DFT results

electron-induced heterolytic cleavage of gas-phase Bi(NH2) into the Bi cation and the NH2 anion by CCSD(T)//ωB97X-D3(BJ) (remark: not checked against measurements; an atom's spin-orbit lowering may be too small) => thermochemical onset at 0 K 8.51 eV
clean W(110) surface, reaction HfCl4 → HfCl4* (between the inhibitors) at a full inhibitor layer of diethyl disulfide (bound by Et2S2 → 2 C2H5S*; 2.7 per nm²), less one molecule per cell,, A = 1.48 nm² per cell by optB88-vdW//r2SCAN+rVV10 (remark: not checked against measurements; the inhibitors move aside, over an unknown barrier; the top may be a constrained point on the way into the layer) => apparent barrier (transition state vs. separated reactants) -0.71 eV
bare Mo(110), reaction Mo(NtBu)2(NMe2)2 → Mo(NtBu)(NMe2)2* + NtBu* (Mo(NtBu)2(NMe2)2 = bis(tert-butylimido)bis(dimethylamido)molybdenum) at a full inhibitor layer of ethanol (bound by EtOH → C2H5O* + ½ H2; 5.9 per nm²), 1.54 nm² cell, gas at 10 Pa by transition-state theory on optB88-vdW//r2SCAN+rVV10 (remark: not checked against measurements; a structure isn't fully relaxed; from a constrained structure, not a true saddle; the final products' energy is unknown; the inhibitors move aside, over an unknown barrier; with estimated vibrations) => log10 of the net rate per site in s⁻¹ at 150 °C, for this reaction in the absence of competing ones -52.8, log10 of the net rate per site in s⁻¹ at 250 °C, for this reaction in the absence of competing ones -43.9, log10 of the net rate per site in s⁻¹ at 350 °C, for this reaction in the absence of competing ones -37.8
bare TiN(100), reaction Mo(MeCp)(CO)2(NO) → O* + C8H7MoNO2* (Mo(MeCp)(CO)2(NO) = dicarbonyl(methylcyclopentadienyl)(nitrosyl)molybdenum) at a full inhibitor layer of bis(dimethylamino)dimethylsilane (bound by SiMe2(NMe2)2 → SiC4H12N* + C2H6N*; 1.1 per nm²), 1.78 nm² cell, gas at 10 Pa by transition-state theory on r2SCAN+rVV10 (remark: not checked against measurements; from a constrained structure, not a true saddle; its electronic state is in doubt; the rate leaves out the wait in a deeper state, so may be far too fast; the top may be a constrained point on the way into the layer; with estimated vibrations) => Arrhenius activation energy for reaction from the adsorbed state (250 °C) 1.08 eV, log10(A / s⁻¹) for the reaction from the adsorbed state at 250 °C 13.5, log10 of the first-order rate constant for reaction of the adsorbed species, in s⁻¹, at 250 °C 3.1, decadic logarithm of the reverse reaction rate constant, k in s⁻¹, at 250 °C -11.5, log10 of the fraction of impinging molecules that react at 250 °C -3.0
gas-phase dissociation Al(C5Me5)Me⁻ (rearranged) → Al(C5Me5) + CH3⁻ by ωB97M-V//ωB97X-D3(BJ) (remark: not checked against measurements) => energy change on dissociation at 0 K 1.87 eV
tetragonal (P42/nmc) HfO2:Lu with Lu at a cation-site fraction of 12.5% and compensating V_O at an O-site fraction of 3.12%, 0 GPa, Hf28Lu4O62 quasirandom supercell, single configuration by r2SCAN+rVV10 (remark: not checked against measurements) => minimum pseudocubic lattice parameter 5.077 Å, pseudocubic lattice parameter b_pc, with a_pc ≤ b_pc ≤ c_pc 5.081 Å, max(a_pc, b_pc, c_pc) 5.125 Å
NbAl3 (space group I4/mmm, tetragonal), fluorine trapped by the aluminum vacancy, most stable of the nonequivalent Al vacancy sites, F with 1 Al and 2 Nb neighbors by PBEsol on rescaled r2SCAN geometries (remark: not checked against measurements) => interstitial F–vacancy binding energy without zero-point correction (positive = attractive) 1.51 eV, zero-point-corrected vacancy binding energy E_bind of interstitial F (ZPE from r2SCAN, positive when binding is favorable) 1.52 eV
amorphous InGaZnO4, 24 In atoms, defect-free, quenched sample 4 by LAK on r2SCAN geometries (remark: such values missed their lab check, which had only other elements; a learned potential made the glass) => mean absolute C_Q(¹¹⁵In) (all sites) 184 MHz, average absolute ¹¹⁵In NQCC (C_Q) across the 12 sites bonded to 5 O atoms 210 MHz, average absolute ¹¹⁵In NQCC (C_Q) across the 10 sites bonded to 6 O atoms 154 MHz
[MoOF5(OH)]³⁻(aq), pentagonal bipyramidal, doublet by B3LYP-D4/C-PCM with no outer waters => highest vibrational wavenumber in the harmonic approximation 3737 1/cm
orthorhombic (Pca2_1) Hf0.5Zr0.5O2(001) ferroelectric capacitor with W(110) electrodes at zero bias, 8 cation planes thick, ordered alloy, bcc W strained to fit the film, abrupt single-domain model, polarization counted from cubic fluorite, with La in place of all the outermost cations and 1/2 O removed for each outermost cation at its top interface, polarized toward the top interface, at the interface that the polarization points toward by r2SCAN+rVV10 (remark: not checked against measurements; the film reconstructed here) => O(film)–W(electrode) contacts per unit interface area 3.8 per nm², d_min(O_film–W_electrode) 1.98 Å, avg. contact length, film O to electrode W 2.01 Å, La(film)–W(electrode) contacts per unit interface area 37.9 per nm², d_min(La_film–W_electrode) 3.13 Å, avg. contact length, film La to electrode W 3.75 Å
amorphous-phase Ga2O3, O atom (neighbours Ga at 1.81 Å (which has 3 O), Ga at 1.89 Å (4 O), Ga at 1.97 Å (6 O); 2.83 Å from the defect) at an O vacancy (charge 0; the missing O was bonded to 3 Ga; nearest metals Ga at 1.3 Å, Ga at 1.8 Å, Ga at 1.9 Å, Ga at 3.2 Å and Ga at 3.4 Å), convolved with a 1 eV broadening function, energies calibrated on the observed peak of ZnO by LAK with a full core hole on r2SCAN geometries (remark: such values missed their lab check; a learned potential made the glass; includes a lasting rearrangement of the glass) => oxygen K-edge XAS onset (0.25 Mb cross-section threshold) 532.87 eV, centroid energy of the O K-edge absorption spectrum between 528 and 548 eV 539.13 eV, O K-edge NEXAFS peak position (1st of 4) 534.6 eV, O K-edge XAS peak position (peak 2 of 4) 537.0 eV, E_peak (O K-edge absorption, peak 3 of 4) 541.3 eV, photon energy of the 4th of 4 absorption maxima at the oxygen K edge 542.8 eV
zinc-blende GeSi (space group F-43m), Y on Ge's site by HSE06 (remark: not converged with the cell's size; a charge may not be stable; not checked against measurements) => transition level ε(+/0) measured from the VBM 0.17 eV, transition level ε(+/0) measured down from the CBM 0.92 eV, transition level ε(0/−) measured from the VBM 0.23 eV, transition level ε(0/−) measured down from the CBM 0.86 eV
amorphous SiO2 surface carrying 4.1 × 10¹⁴ OH/cm², band of the antisymmetric C-H stretch of CH2 bonded to C and N (mixed with the symmetric C-H stretch of CH3 bonded to C; 2 modes per cell) at the reacting site after the step O-H* + O-Hf(NEtMe)3* → (O)2Hf(NEtMe)2* + HNEtMe (earlier: Hf(NEtMe)4 binds at O-H and loses NEtMe as HNEtMe), in-plane cell area of 1.5 nm² by PBEsol (remark: not checked against measurements; one small patch, and a learned potential made the glass; the product may have lower forms; rough, from few k-points) => IR intensity per cell summed over both in-plane directions 16 km/mol
Ca2Ni12As7 (space group P-6, hexagonal), geometry optimized at the r²SCAN level by HSE06 + Boltzmann transport with a constant mean free path (remark: not checked against measurements) => three-axis-averaged transverse orbital Δρ/ρ(0) at Bℓ = 100 T nm (ℓ the mean free path) 2.4 %, three-axis-averaged transverse orbital Δρ/ρ(0) at Bℓ = 1000 T nm (ℓ the mean free path) 72 %, orbital magnetoresistance with field parallel to current (average of three axes, B times mean free path = 100 T nm) 1.4 %, orbital magnetoresistance with field parallel to current (average of three axes, B times mean free path = 1000 T nm) 28 %
B_Ni defect at a site 3.4 Å under the (100) surface of ferromagnetically ordered Ni by BEEF-vdW on rescaled rev-vdW-DF2 geometries (remark: the same calculation in rev-vdW-DF2 missed its lab check on pure metals) => formation energy of substitutional B on the Ni site relative to BH3(g) − 3/2 H2(g) and ferromagnetic Ni(s) -0.08 eV, energy of the impurity at this site relative to the same kind of site 5.2 Å deep (negative means more stable here) 0.03 eV
non-crystalline HfO2 carrying 6.7 OH per nm² of surface, surface O atom (bonded to 2 H and Hf; donating an H bond to O; 1.1 Å below the adsorbate-free surface's top heavy atom) beside intact adsorbed TaCl5, coverage 0.84 × 10¹⁴ cm⁻² by r2SCAN on r2SCAN+rVV10 geometries (remark: one small patch, and a learned potential made the glass; a bond of the surface opens) => Bader charge on O in the ground state -1.31 e, QTAIM charge of O in the presence of the core hole, including the hole's charge -0.86 e